Computed values

[r2SCAN meta-GGA] tetragonal IrAu2Zn5(100) slab (space group I4/mmm, No. 139), t_film = 4.0 Å (remark: doubtful: the cells may differ in a second way, such as a distortion that only some of them made, so their differences needn't come from the stated change): distance between the top and bottom atomic planes of the slab = 2.884 Å
[HSE06 hybrid DFT] monoclinic TlZnCl3(001) slab (space group C2/m, No. 12), t_film = 14.6 Å (remark: doubtful: the cell may not be fully relaxed): distance between the top and bottom atomic planes of the slab = 12.52 Å